Simulation summary

Crystal, Case, Functional, Result
"initially bare β-Si3N4(10-10), then modified (2 N replaced by 3 O: 3.0 per nm²)", "recoil ejection of SiO from the surface, kick along the outward normal to the group SiO as a whole with ligands that it shared with its neighbours, which has 1 Si-N, 2 Si-O and 1 O-Si bonds to the surface and whose Si lies 1.04 Å below the highest atom, 1.32 nm² cell at 0 K, one trajectory after a recoil of 20.83 eV", r2SCAN molecular dynamics, "E_kin,⊥(SiO) at t = 83.52 fs 1.07 eV; E_kin,⊥(SiO) at t = 108.26 fs 0.70 eV"
"Si₀.₅Ge₀.₅(100) (2×1), H-capped on every dimer atom, with 6.5 nm⁻² of extra O added", "recoil ejection of SiO from the surface, kick along the outward normal to the group SiO as a whole with ligands that it shared with its neighbours, which has 2 Si-Si, 1 Si-Ge and 1 O-Si bonds to the surface and whose Si lies 3.56 Å below the highest atom, 1.22 nm² cell at 0 K, one trajectory after a recoil of 11.18 eV", r2SCAN molecular dynamics, "E_kin,⊥(SiO) at t = 7.82 fs 9.53 eV; E_kin,⊥(SiO) at t = 16.11 fs 6.62 eV; E_kin,⊥(SiO) at t = 26.53 fs 3.99 eV; E_kin,⊥(SiO) at t = 40.03 fs 2.72 eV; E_kin,⊥(SiO) at t = 55.03 fs 2.34 eV; E_kin,⊥(SiO) at t = 71.53 fs 2.15 eV"